First-principles data

a free-standing (001) film of 6 cation layers cut from tetragonal (P42/nmc) Hf0.5Zr0.5O2, indexed on a 3.6 × 3.6 × 5.2 Å cell, Hf and Zr in alternate planes, with 4 H2O taken up on each face per 26 Å² cell by r2SCAN+rVV10 (remark: not checked against measurements; the film left that phase as it relaxed, and what it became depends on the search; some molecules are loosely bound and turn easily; sensitive to the arrangement of H) -> absolute vacuum-level difference between the two surfaces 0.00 eV